HSE06 run on non-crystalline HfO2 layer over a non-crystalline In3GaZn2O8 underlayer, added Sn atom (bonded to 6 O at 1.99 to 2.13 Å; 3.1 Å into the amorphous In3GaZn2O8 from the interface) at Sn on In's site with added H (charge +2; 4.4 Å into the amorphous In3GaZn2O8 from the interface) in a stack (remark: one small model of the interface) finished: ground-state IAO charge of Sn = 1.70 e
HSE06 run on amorphous SiO2 on rutile SnO2(101), Sn atom (bonded to 6 O at 1.98 to 2.12 Å; 1.3 Å into the rutile SnO2 from the interface) in a stack (remark: one small model of the interface) finished: ground-state IAO charge of Sn = 1.81 e